First-principles data

PBEsol run on Be and Ge co-doped wurtzite AlN (25% and 25% of cation sites, respectively), stress-free, one quasi-random Al24Be12Ge12N48 cell (remark: the same calculation in r2SCAN+rVV10 missed its lab check) finished: electromechanical coupling kt² = 2.9 %
r²SCAN+rVV10 run on wurtzite AlN with Zn on 16.7% of the cation sites and Ti on 16.7% of the cation sites, (0001) film at -3% biaxial strain, one quasi-random Al32Zn8Ti8N48 cell (remark: this method missed its lab check) finished: electromechanical coupling kt² = 2.0 %
PBEsol run on wurtzite AlN with 33.3% Gd on the cation sublattice, (0001) film at 0% biaxial strain, one quasi-random Al32Gd16N48 cell (remark: the same calculation in r2SCAN+rVV10 missed its lab check) finished: electromechanical coupling kt² = 11.7 %
r²SCAN+rVV10 run on Be and Zr co-doped wurtzite AlN (12.5% and 12.5% of cation sites, respectively), stress-free, one quasi-random Al36Be6Zr6N48 cell (remark: this method missed its lab check; linear only in small fields; linear only in small strains; functionals disagree widely) finished: electromechanical coupling kt² = 1.3 %
r²SCAN+rVV10 run on wurtzite GaN with 33.3% In on the cation sublattice, (0001) film at -2% biaxial strain, one quasi-random Ga32In16N48 cell (remark: not checked against measurements) finished: electromechanical coupling kt² = 1.4 %
r²SCAN+rVV10 run on Li and Ta co-doped wurtzite GaN (12.5% and 12.5% of cation sites, respectively), stress-free, one quasi-random Ga36Li6Ta6N48 cell (remark: not checked against measurements; functionals disagree widely) finished: electromechanical coupling kt² = 0.1 %
LDA run on Sr and Zr co-doped wurtzite GaN (4.17% and 4.17% of cation sites, respectively), stress-free, one quasi-random Ga44Sr2Zr2N48 cell (remark: not checked against measurements) finished: electromechanical coupling kt² = 2.8 %
r2SCAN run on wurtzite Al₀.₆₇Sc₀.₃₃N with 2.08% In on the cation sublattice, stress-free, one quasi-random Al31Sc16InN48 cell (remark: the same calculation in r2SCAN+rVV10 missed its lab check) finished: electromechanical coupling kt² = 19.0 %